Calculated properties

When an isolated sheet of monoclinic HfPt3S3Se5 (space group Pm, no. 6) (2 ML) is calculated with LDA, the calculated VBM–CBM gap is 0.4 eV.

When an isolated sheet of rhombohedral graphite (carbon) (space group R-3m, no. 166) (4 ML) is calculated with PBE, the calculated VBM–CBM gap is 0.0 eV. Experimentally, C (graphene, P6/mmm) has a band gap of 0.26 eV (film, epitaxial monolayer on SiC, substrate-induced gap).

When orthorhombic Rb2AgInBr3Cl3 (space group Fmm2, no. 42) is calculated with PBEsol, the calculated VBM–CBM gap is 0.3 eV.

When triclinic Ga5Sb2P2As (space group P1, no. 1) is calculated with HSE06@PBE, the calculated VBM–CBM gap is 1.1 eV.

We ran HSE06@PBE on SrZrO3 (space group Imma) and found that its calculated VBM–CBM gap is 5.4 eV.

We ran GLLB-SC on a sheet of Mo2S3Te (space group Cm) (2 layers) and found that its calculated VBM–CBM gap is 0.7 eV.

When a (110)-oriented surface of tetragonal Fe4Ni intermetallic (space group I4/m, no. 87) (13.3 Å slab) is calculated with r2SCAN, the calculated VBM–CBM gap is 0.0 eV.

We ran WC on rhombohedral ScBiGa2O6 (scandium bismuth gallium oxide) (space group R3, no. 146) and found that its calculated VBM–CBM gap is 3.0 eV.

We ran PBEsol on a (010)-oriented surface of monoclinic NiAgCu2 intermetallic (space group P2_1/m, no. 11) (5.3 Å slab) and found that its calculated VBM–CBM gap is 0.0 eV.

We ran HSE06@PBE on cubic CaRh2O4 (calcium rhodium oxide) (space group Fd-3m, no. 227) and found that its calculated VBM–CBM gap is 2.9 eV.

When the L11 NiCu (10-10) surface (5.0 Å slab) is calculated with AM05, the calculated VBM–CBM gap is 0.0 eV.

When a (100) film of GaAl2As3 (about 10 Å thick ({110} on the underlying cubic axes), with Sb for the outermost As) is calculated with PBE, the calculated VBM–CBM gap is 0.4 eV.